Calculations on HgNbO<sub>3</sub> (space group C2/m, #12) with a calculation of effective masses (r2SCAN on HSE06's structure, without spin-orbit coupling) yield a m<sub>h</sub>* along the lightest direction of 0.36 m₀, a maximum eigenvalue of the hole effective-mass tensor of 4.32 m₀, a splitting between the top two valence bands at the VBM of 0.78 eV, a smallest splitting between the lowest and next conduction bands near the conduction band minimum of 0.61 eV and a minimum splitting between the top two valence bands near the VBM of 0.64 eV.
With a calculation of effective masses (r2SCAN on HSE06's structure, without spin-orbit coupling), we obtain for MgSn<sub>2</sub>WO<sub>6</sub> (space group R3m, #160) a m<sub>h</sub>* along the lightest direction of 0.84 m₀, a maximum eigenvalue of the hole effective-mass tensor of 1.16 m₀, a splitting between the top two valence bands at the VBM of 0.78 eV, a smallest splitting between the lowest and next conduction bands near the conduction band minimum of 0.00 eV and a minimum splitting between the top two valence bands near the VBM of 0.46 eV.
Calculations on SnO (tin monoxide) (space group Pbca, #61) with a calculation of effective masses (r2SCAN on HSE06's structure, without spin-orbit coupling) yield a m<sub>h</sub>* along the lightest direction of 0.44 m₀, a maximum eigenvalue of the hole effective-mass tensor of 3.24 m₀, a splitting between the top two valence bands at the VBM of 0.76 eV, a smallest splitting between the lowest and next conduction bands near the conduction band minimum of 0.26 eV, a minimum splitting between the top two valence bands near the VBM of 0.33 eV and an absolute CBM offset between spin channels of 0.00 eV.
Calculations on Na<sub>2</sub>Cu<sub>2</sub>ZrS<sub>4</sub> (space group C2/m, #12) with a calculation of effective masses (r2SCAN on HSE06's structure, without spin-orbit coupling) yield a m<sub>h</sub>* along the lightest direction of 0.35 m₀, a maximum eigenvalue of the hole effective-mass tensor of 14.05 m₀, a splitting between the top two valence bands at the VBM of 0.49 eV, a smallest splitting between the lowest and next conduction bands near the conduction band minimum of 1.45 eV, a minimum splitting between the top two valence bands near the VBM of 0.37 eV and an absolute CBM offset between spin channels of 0.00 eV.